{"compound": "orthorhombic Rh₆NiAl₅", "space_group": "Cmmm", "system": "indium replacing aluminum (site 1 of 3), 1/15 substitution", "method": "r²SCAN", "mean density of states in a window of roughly ±0.4 eV centred on EF [states/eV per atom]": 0.324, "spin polarisation near the Fermi level [%]": -37.70, "net spin magnetization integrated over the cell [Bohr magnetons]": 4.719, "maximum site-projected spin moment [Bohr magnetons]": 1.066}
{"compound": "TiAl3-type Pd3In", "space_group": "I4/mmm", "system": "Y substituting for In, 20% Y", "method": "LDA (VWN)", "mean density of states in a window of roughly ±0.4 eV centred on EF [states/eV per atom]": 0.515}
{"compound": "monoclinic CaY₂ZrP₄", "space_group": "P2/m", "method": "vdW-DF3-opt2", "mean density of states in a window of roughly ±0.4 eV centred on EF [states/eV per atom]": 0.174}
{"compound": "monoclinic Fe₅Co₃B₄", "space_group": "Cm", "method": "HSE06", "mean density of states in a window of roughly ±0.4 eV centred on EF [states/eV per atom]": 0.283, "spin polarisation near the Fermi level [%]": -19.40, "maximum site-projected spin moment [Bohr magnetons]": 3.058}
{"compound": "LaPd4P2", "space_group": "P42/mnm", "system": "C substituting for P, 1 in 8", "method": "PBEsol", "mean density of states in a window of roughly ±0.4 eV centred on EF [states/eV per atom]": 0.576}
{"compound": "hexagonal CaCuBi", "space_group": "P6₃mc", "system": "tellurium replacing bismuth, 1/8 substitution", "method": "HSE03", "mean density of states in a window of roughly ±0.4 eV centred on EF [states/eV per atom]": 0.230}
{"compound": "Ti3AlB4", "space_group": "Pmmm", "system": "neutral B-on-Al antisite, 32-atom cell", "method": "r²SCAN+rVV10", "mean density of states in a window of roughly ±0.4 eV centred on EF [states/eV per atom]": 0.387}
{"compound": "rhombohedral Ta₅Nb₂C₇", "space_group": "R-3m", "system": "chlorine replacing carbon (site 3 of 4), doped with 14.3% chlorine", "method": "TM", "mean density of states in a window of roughly ±0.4 eV centred on EF [states/eV per atom]": 0.322}